With PET-OMAD-S (machine-learned potential), we obtain for trigonal Ru<sub>5</sub>RhPt<sub>2</sub> intermetallic (#156) a formation energy from the elements of 0.02 eV per atom.